Q: What does HSE give for interstitial O near the interface of Al2O3 on cation-terminated In0.5Ga0.5As(001) (3.0 Å into the In0.5Ga0.5As from interface 2, the lower cation-terminated (001) face of In0.5Ga0.5As against Al2O3, bonded to 1 As + 1 Ga at charge 0, bonded to 2 Al + 1 Ga at charge -2, Fermi level at the VBM of In0.5Ga0.5As, against O2 molecules) (remark: one site in one model; not checked against measurements)?
A: The E_form(q = 0) is -1.31 eV.

Q: What does CCSD(T)//ωB97X-D3(BJ) give for gaseous Fe(CO)3(NH3) (name: amminetricarbonyliron) (remark: not checked against measurements; spin-contaminated)?
A: The vertical ionization potential is 7.12 eV, the electron affinity (vertical) is 0.31 eV, the EA_ad is 0.82 eV and the E(neutral) − E(anion) at the anion's equilibrium geometry is 1.22 eV.

Task: estimate the HISS result for a P interstitial in zinc-blende gallium phosphide (#216) (net magnetization 1 μB (q = 0), 0 μB (q = -1)) (remark: this method missed its lab check).
Answer: acceptor ionization energy (0/−1) 1.48 eV and (0/−1) thermodynamic transition level below the conduction band edge 1.06 eV

Task: estimate the DD-PBE0 on HSE06 geometries result for a vacancy–Hf defect pair (Va(Y)–Hf(Y)) in bixbyite yttrium oxide (charge -1, spin 1/2, on the Y site with 6 O at a mean 2.28 Å and the Y site with 6 O at a mean 2.28 Å, about C1 symmetry, nucleus: Y with 6 O at 2.23 to 2.32 Å, 2.3 Å from the atom with the most spin) (remark: this charge is never the stable one).
Answer: site spin magnetisation (Voronoi-cell integration) -0.006 electrons

Q: What does r2SCAN ΔSCF give for an O atom (neighbours In at 2.09 Å (which has 5 O), In at 2.15 Å (5 O), In at 2.19 Å (5 O), In at 2.31 Å (6 O)) in a-In₂O₃ (quenched structure 7, no defects) (remark: not checked against measurements; a learned potential made the glass)?
A: The ΔE_B(O 1s) with respect to the pristine-film O average is 0.07 eV.

Q: What does RPBE//rev-vdW-DF2 give for the bond-breaking step HCOOH* → COOH* + hydrogen adatom on molybdenum (321) with a preadsorbed C₆H₆ density of 1.2 nm⁻² (surface cell area 1.67 nm²) (remark: any barrier to entering the layer is left out)?
A: The E_a,app (from the gas-phase reactant) is -0.63 eV.

Q: What does RPBE + harmonic transition-state theory on rescaled r2SCAN geometries and vibrations give for Br migration by the interstitial mechanism in CoSi (P213) (on the way Br takes a site of Co and pushes that atom out, under 1 bar each of HBr and H2, as if the solution stayed dilute and no compound formed) (remark: not checked against measurements; the small cell strains the interstitial, raising its energy; the small cell strains the saddle, raising its energy; one saddle of the network is mostly a move of host atoms, with an assumed prefactor; an unconverged hop may be higher)?
A: The log10 P (permeability in atoms/m/s, T = 100 °C) is -141.9, the log10 P (permeability in atoms/m/s, T = 400 °C) is -71.3 and the log10 P (permeability in atoms/m/s, T = 800 °C) is -38.6.

Task: estimate the HSE06 on r2SCAN geometries result for an O atom (bonded to 2 In and 1 Ga; 2.68 Å from the defect) at interstitial H (charge -1; as H on metal; nearest metals Ga at 1.5 Å, Ga at 1.7 Å, Ga at 2.9 Å, In at 3.0 Å and In at 3.3 Å) in amorphous In-Ga-O with In:Ga = 1:1 (remark: such values missed their lab check; a learned potential made the glass; usually not the lowest form at this charge).
Answer: NQCC C_Q for ¹⁷O 4.37 MHz

Q: What does optB86b-vdW on r2SCAN geometries give for Co solute in OsAl (#221) (rich limits from the elemental reference phases or the onset of spontaneous vacancy formation, neglecting secondary compound phases) (remark: the same calculation in r2SCAN missed its lab check; this route is in doubt)?
A: The activation energy for Os-vacancy-mediated diffusion at equilibrium under Os-rich conditions, referenced to the most stable site is 4.15 eV, the activation energy for Al-vacancy-mediated diffusion at equilibrium under Os-rich conditions, referenced to the most stable site is 6.83 eV, the activation energy for Os-vacancy-mediated diffusion at equilibrium under Al-rich conditions, referenced to the most stable site is 3.41 eV and the activation energy for Al-vacancy-mediated diffusion at equilibrium under Al-rich conditions, referenced to the most stable site is 9.04 eV.

Task: estimate the r²SCAN result for an O atom (bonded to 1 In, 1 Ga and 1 Zn; 3.52 Å from the defect) at an O vacancy holding one H (charge +1; as H on metal; the missing O was bonded to 3 In; nearest metals In at 2.0 Å, In at 2.5 Å, In at 3.2 Å, In at 3.3 Å and Ga at 3.5 Å) in amorphous In-Ga-Zn oxide (In:Ga:Zn = 3:2:1) (remark: not checked against measurements; a learned potential made the glass; without the cell's charged background, about 0.2 eV higher per unit of positive charge; with the core hole its sign may differ).
Answer: initial-state oxygen 1s core-electron binding energy minus its mean value in the film without defects -0.01 eV and initial-state O 1s core-level binding energy shift relative to the same atom in the defect-free structure 0.10 eV

Q: What does r2SCAN + T-matrix and Boltzmann transport give for substitutional S on the O site in alpha-alumina (1E20 defects/cm3 of charge +4, S shifted off its lattice site (interstitial-like, adjacent vacancy), no phonon scattering by carriers, direction-averaged) (remark: this method missed its lab check on dopants that give free carriers; the defect's scattering is probably a little low)?
A: The κ_L at 200 K is 37.2 W/(m K), the κ_L at 400 K is 18.8 W/(m K) and the κ_L at 600 K is 13.5 W/(m K).

Q: What does harmonic transition-state theory on optB88-vdW//rev-vdW-DF2 give for CH₃CH₂OH* → CH₃CHOH* + H* on Ir(111) with 2.5 Me-amd per nm² (1.61 nm² cell, Me-amd: N,N'-dimethylacetamidinate) (remark: the same calculation in rev-vdW-DF2 missed its lab check on clean surfaces' barriers; any barrier to entering the layer is left out)?
A: The log10 of the reactive uptake coefficient at 300 °C, excluding site blocking by the layer is -3.3.

Task: estimate the r²SCAN result for an As vacancy in the interfacial region between HfO₂ and the Ga-terminated GaAs(001) substrate (d = 4.7 Å from interface 1 on the GaAs side, upper GaAs (001) face with cation termination contacting HfO₂, 4×Ga coordination) (remark: one site in one model; a metastable level in HSE06; not converged with the cell's size; the same calculation in HSE06 missed its lab check).
Answer: trap energy E_T − E_V for the 0/-1 transition, with respect to the GaAs valence band 0.45 eV

Task: estimate the r²SCAN result for a Sn–In defect pair (Sn(Hf)–In(Hf)) in monoclinic hafnium oxide (q = -1).
Answer: mean Bader charge per atom for 2 O atoms lying 1.4 Å from the defect center -1.33 e, net atomic charge from Bader analysis for one O atom 2.4 Å from the center of the defect -1.30 e, net atomic charge from Bader analysis for one O atom 2.5 Å from the center of the defect -1.29 e, mean Bader charge per atom for 2 O atoms lying 2.9 Å from the defect center -1.33 e, mean Bader charge per atom for 2 O atoms lying 3.1 Å from the defect center -1.34 e and mean Bader charge per atom for 2 O atoms lying 3.3 Å from the defect center -1.29 e

Q: What does transition-state theory on PBEsol with r2SCAN+rVV10's prefactor give for one Al adatom on the Ta(110) surface biaxially compressed by 3% (remark: not checked against measurements)?
A: The site-to-site jump frequency per path along the easiest direction at 25 °C is 4.6e+07 s⁻¹, the site-to-site jump frequency per path along the easiest direction at 100 °C is 4.6e+08 s⁻¹, the site-to-site jump frequency per path along the easiest direction at 250 °C is 6.5e+09 s⁻¹ and the site-to-site jump frequency per path along the easiest direction at 400 °C is 2.8e+10 s⁻¹.

Q: What does r²SCAN give for a Zn atom (bonded to 4 O; 2.78 Å from the defect) at an O vacancy (charge 0; the missing O was bonded to 2 Ga and 1 Zn; nearest metals Ga at 1.2 Å, Ga at 1.6 Å, Zn at 2.1 Å, Zn at 2.8 Å and Ga at 3.2 Å) in amorphous Ga-Zn-O with Ga:Zn = 1:1 (remark: not checked against measurements; a learned potential made the glass; with the core hole its sign may differ)?
A: The initial-state zinc 1s core-electron binding energy minus its mean value in the film without defects is 0.57 eV and the initial-state Zn 1s core-level binding energy shift relative to the same atom in the defect-free structure is 0.14 eV.

Q: What does ωB97M-V/C-PCM//B3LYP-D4 give for the aqueous-phase reaction between NH₂OH and Si(OH)₃(GeH₃) forming Si(OH)₃(ONH₂) and GeH₄ (1 M undissociated species in pure water, implicit solvent only) (remark: checked against only a few measurements)?
A: The G(products) − G(reactants) at 25 °C is -98.8 kJ/mol.

Q: What does r2SCAN on HSE06 geometries give for a Zn–Hf defect pair (Zn(Al)–Hf(Al)) in w-aluminum nitride (charge +1, spin 1/2, about Cs symmetry, nucleus: Al with 4 N at 1.87 to 1.90 Å, 1.9 Å from the atom with the most spin, mean of 2 alike) (remark: the isotropic part lacks core polarization)?
A: The isotropic hyperfine parameter a for ²⁷Al is -21.2 MHz and the b(²⁷Al) = (A_∥ − A_iso)/2 is 0.67 MHz.

Task: estimate the RPBE on rescaled PBEsol geometries result for the Al solute atom at the (111) surface of cobalt (#225) (aluminum coverage of one atom per 7.3 Å of step, on unreconstructed vicinal (332) with terraces of width 11.3 Å and close-packed B steps exposing triangular microfacets) (remark: the same calculation in r2SCAN+rVV10 missed its lab check; the binding is too near zero to tell its sign).
Answer: step binding energy (most stable step site vs. most stable terrace site, positive if the step is favored) 0.05 eV, shift in step-edge energy per unit length for terrace-to-step transfer of aluminum -7 meV/Å, dilute-limit Boltzmann estimate of log10(best step site occupancy/best terrace site occupancy) at 25 °C 0.9, dilute-limit Boltzmann estimate of log10(best step site occupancy/best terrace site occupancy) at 200 °C 0.5 and dilute-limit Boltzmann estimate of log10(best step site occupancy/best terrace site occupancy) at 400 °C 0.4

Task: estimate the r2SCAN molecular dynamics result for a recoiling Sb atom in Sb2Te3 (tetradymite structure, bonded to 6 Te, 140-atom cell at 0 K, at r2SCAN+rVV10's lattice, kicked along [-1 0.13 0.87 0.07], 18° from pointing at a bonded neighbour, on a line that passes 0.9 Å from the Te atom 2.8 Å ahead, one trajectory after a recoil of 32.6 eV).
Answer: primary knock-on atom (PKA) kinetic energy E_k at a simulation time of 76.83 fs 3.04 eV, primary knock-on atom (PKA) kinetic energy E_k at a simulation time of 114.05 fs 0.44 eV, primary knock-on atom (PKA) kinetic energy E_k at a simulation time of 171.54 fs 0.12 eV, primary knock-on atom (PKA) kinetic energy E_k at a simulation time of 257.06 fs 0.36 eV, primary knock-on atom (PKA) kinetic energy E_k at a simulation time of 384.06 fs 0.65 eV and primary knock-on atom (PKA) kinetic energy E_k at a simulation time of 579.06 fs 0.28 eV

Q: What does HSE give for Si_Al near the a-Al₂O₃/a-SiO₂ interface (0.1 Å into the amorphous Al2O3 from interface 2, at a site bonded to 4 O, Fermi level at the VBM of amorphous Al2O3, against Si and fcc Al) (remark: one site in one model; a hybrid's energy for a metal is a doubtful reference; not checked against measurements)?
A: The E_form(q = +1) is -2.38 eV and the E_form(q = 0) is 3.18 eV.

Q: What does LAK with a full core hole on r2SCAN geometries give for an O atom (neighbours Ga at 1.83 Å (which has 4 O), Ga at 1.87 Å (4 O), Ga at 1.99 Å (5 O)) in amorphous Ga-Zn oxide (Ga:Zn = 5:1) (defect-free, quenched sample 4, 1 eV broadening, energy scale calibrated to ZnO's measured peak) (remark: such values missed their lab check; a learned potential made the glass)?
A: The energy of the 5th of 5 peaks in the oxygen K-edge X-ray absorption spectrum is 544.3 eV.

Q: What does HSE give for B on Si's site next to N on O's site in Si2N2O (Cmc21) (charge -1, spin 1/2, about C1 symmetry, nucleus: Si with 4 N at 1.69 to 1.75 Å, 1.69 Å from the atom with the most spin)?
A: The site spin magnetisation (Voronoi-cell integration) is 0.015 electrons, the spin-up minus spin-down s occupation in the atom's PAW sphere is -0.004 electrons, the local p-channel spin population (PAW-sphere projection) is -0.006 electrons and the d-projected spin magnetization within the atom's PAW sphere is 0.012 electrons.

Task: estimate the RPBE ΔSCF on r2SCAN+rVV10 geometries result for a surface Ti atom (bonded to 5 N, and to F of the adsorbate; level with the adsorbate-free surface's top heavy atom; one of 4 alike) beside the adsorbed product of the step WF6 → WF5* + F* on bare TiN(100) (coverage 0.86 per nm²) (remark: its lab check passed, but had no case like this; the program warned about the relaxation's electronic state; its calibration, in a metal, may not carry over; the product may have lower forms).
Answer: Ti 2p3/2 core-level binding energy relative to E_F (calibrated against one experimental peak) 454.81 eV